Computed values

| compound | symmetry | system | theory | remark | result |
|---|---|---|---|---|---|
| Pd2Ni12Ge7 | P-6 | - | DFT (PBEsol) | - | density of electronic states g(E) within roughly 0.4 eV on either side of the Fermi level 0.487 states/eV per atom |
| RhIn5 | I4/mcm | Mg substituting for In (10-fold site), 1 in 20 | DFT (PBEsol) | - | density of electronic states g(E) within roughly 0.4 eV on either side of the Fermi level 0.426 states/eV per atom |
| ordered Pt3Si0.5Ge0.5 | I-42m | - | r²SCAN+SOC | - | energy relative to the composition-weighted average of Pt3Ge and Pt3Si in their I4/mcm forms 1.649 meV per atom |
| LaHS2 | P2_1/m | - | BLYP | doubtful: it includes the strain energy of another functional's geometry | ΔEf -1.44 eV/atom |